Compound  Case  Functional  Remark  Result
perovskite BaTiO3 with 4 Pb for Ba in 8 formula units  one quasi-random cell, stress-free, space group P42mc, pseudocubic axes a ≤ b ≤ c  DFT-PBEsol  not checked against measurements  lattice constant a 3.921 Å; lattice constant b 3.921 Å; lattice constant c 4.102 Å; volume per formula unit 63.05 Å³; mean bond angle at the anions that join octahedra 170.4 degrees
rock salt AlN with In on 16.7% of the cation sites and Y on 16.7% of the cation sites  stress-free, one quasi-random Al32In8Y8N48 cell  r2SCAN+rVV10  not checked against measurements  lattice constant a 4.349 Å